Compound & Symmetry & Functional & Remark & Highest optical phonon frequency at Γ [cm^-1] \\
\hline
Sc$_3$Pt$_4$In & R$\bar{3}$m & DFT-PBEsol & without LO-TO splitting & 266 \\
CdHg4ZnS6 & Cm & DFT-PBEsol & without LO-TO splitting & 299 \\
SrTl$_2$O$_2$ & R$\bar{3}$m & rVV10 & without LO-TO splitting & 400 \\
NbWMo$_4$ & Cmm2 & MACE-MPA-0 (machine-learned potential) & without LO-TO splitting & 236 \\
Ti$_5$CN$_4$ & I4/mmm & PET-MAD-S 1.6 (machine-learned potential) & without LO-TO splitting & 603 \\
Mg$_5$LaAg$_4$ & P4/mmm & PET-MAD-S 1.6 (machine-learned potential) & without LO-TO splitting & 252 \\
CsHgInCl6 & P312 & PET-OMat-S (machine-learned potential) & without LO-TO splitting & 246 \\
Cs$_2$Cd$_2$OSe$_2$ & C2/m & SevenNet-0+D3(BJ) (machine-learned potential) & without LO-TO splitting & 477 \\